Simulation summary

a-InGaZnO₄ obtained at a quenching rate of 270 K ps⁻¹, O vacancy (charge +2) / r²SCAN (remark: not checked against measurements; a learned potential made the glass; without the cell's charged background, about 0.2 eV higher per unit of positive charge; with the core hole its sign may differ; some sites aren't minima in HSE06; some sites include a lasting rearrangement of the glass) / initial-state O 1s core-electron binding energy shift (ΔCEBE) from the same atoms in the defect-free host, averaged over O within 4 Å of the defect, mean of 32 sites sampled 0.19 eV / defect-induced change in the average initial-state 1s binding energy of the same oxygen atoms within 4 Å of the defect (minimum across 32 sites) -0.13 eV / initial-state O 1s binding energy shift (averaged over O atoms within 4 Å of the defect, relative to the same atoms in the defect-free structure, maximum of 32 sites) 0.49 eV
4H-SiC (P63mc), Cr on Si's site, 4H polytype, charge +1, spin 1/2, on the hexagonal site of Si, about C1 symmetry, nucleus: Si with 4 C at 1.88 to 1.91 Å, 3.1 Å from the atom with the most spin, mean of 3 alike / r²SCAN on HSE06 geometries / net unpaired spin inside the atomic Voronoi polyhedron 0.006 electrons